First-principles data

Calculations on wadeite-type Rb₂HfSi₃O₉ with DFT (r2SCAN) yield a STH binding energy of 0.85 eV and a self-trapped hole (STH) level above E_v of 2.27 eV.
Calculations on keatite (silicon dioxide) with DFT (r2SCAN) yield a STH binding energy of 0.77 eV and a self-trapped hole (STH) level above E_v of 2.20 eV.
Calculations on K2Ba(O2)2 [C2/m] with DFT (r2SCAN) yield a STH binding energy of 0.96 eV and a self-trapped hole (STH) level above E_v of 2.21 eV.
Calculations on monoclinic K₂Ba₂(O₂)₃ [C2/m] with DFT (r2SCAN) yield a STH binding energy of 0.95 eV and a self-trapped hole (STH) level above E_v of 2.22 eV.
Calculations on cubic holmium titanate [Fd-3m] with DFT (r2SCAN) yield a STH binding energy of 0.41 eV and a self-trapped hole (STH) level above E_v of 1.58 eV.
Calculations on Si3S5 [P-1] with r2SCAN+rVV10 yield a STH binding energy of 0.46 eV and a self-trapped hole (STH) level above E_v of 1.19 eV.
With DFT (r2SCAN), we obtain for orthorhombic KLiSn₂O₂F₆ [Pnma] a STH binding energy of 1.53 eV and a self-trapped hole (STH) level above E_v of 3.52 eV.
With DFT (r2SCAN), we obtain for triclinic RbCuSc₂Zr₂F₁₆ [P-1] a STH binding energy of 1.15 eV and a self-trapped hole (STH) level above E_v of 2.37 eV.
Calculations on trigonal YAgScGaO₅ [P31m] with DFT (r2SCAN) (remark: no self-trapped carrier was found) yield a STH binding energy of 0.00 eV.
Calculations on GaSi22O44(AsO4) [C2] with DFT (r2SCAN) yield a STH binding energy of 1.18 eV and a self-trapped hole (STH) level above E_v of 2.68 eV.
Calculations on tetragonal CuGaCl₄ [P-42c] with r2SCAN+rVV10 yield a STH binding energy of 0.21 eV, a self-trapped hole (STH) level above E_v of 0.54 eV and a hole polaron hopping barrier of 0.08 eV.
With DFT (r2SCAN), we obtain for cubic pyrochlore yttrium pyrogermanate a STH binding energy of 0.53 eV and a self-trapped hole (STH) level above E_v of 1.58 eV.
Calculations on BeSiN2 [P212121] with DFT (r2SCAN) yield a STH binding energy of 0.43 eV and a self-trapped hole (STH) level above E_v of 1.62 eV.
Calculations on brizziite (sodium antimonate) with DFT (r2SCAN) yield a STH binding energy of 0.98 eV and a self-trapped hole (STH) level above E_v of 2.64 eV.
With DFT (r2SCAN), we obtain for rhombohedral NaCaBiWO₆ [R3] a STH binding energy of 1.09 eV and a self-trapped hole (STH) level above E_v of 2.00 eV.
With DFT (r2SCAN), we obtain for tetragonal GeSiO₄ [I4₁md] a STH binding energy of 0.06 eV and a self-trapped hole (STH) level above E_v of 0.90 eV.
Calculations on Bi4Si3O12 [I-43d] with DFT (r2SCAN) yield a STH binding energy of 0.26 eV and a self-trapped hole (STH) level above E_v of 0.82 eV.
With DFT (r2SCAN), we obtain for triclinic Bi₁₆Ge₃Si₉O₄₇(O₂) [P1] a STH binding energy of 1.52 eV and a self-trapped hole (STH) level above E_v of 3.09 eV.
With DFT (r2SCAN), we obtain for triclinic Cs₂CuAlCl₅F [P-1] a STH binding energy of 1.29 eV and a self-trapped hole (STH) level above E_v of 2.40 eV.
Calculations on cubic Ca₇CdO₈ [Fm-3m] with DFT (r2SCAN) yield a STH binding energy of 0.44 eV and a self-trapped hole (STH) level above E_v of 1.10 eV.
Calculations on triclinic NaSi₁₉C₁₈H₁₅ [P1] with r2SCAN+rVV10 yield a STH binding energy of 0.80 eV and a self-trapped hole (STH) level above E_v of 1.54 eV.
Calculations on trigonal RbLiCuPO₄ [P3₂] with DFT (r2SCAN) yield a STH binding energy of 1.81 eV and a self-trapped hole (STH) level above E_v of 3.26 eV.
With r2SCAN+rVV10, we obtain for monoclinic (CO₂)(TeF₆)₂ [C2/m] a STH binding energy of 0.36 eV and a self-trapped hole (STH) level above E_v of 1.22 eV.
Calculations on RbAlF4 [P4/mbm] with r2SCAN+rVV10 yield a STH binding energy of 1.60 eV, a self-trapped hole (STH) level above E_v of 4.34 eV and a hole polaron hopping barrier of 0.14 eV.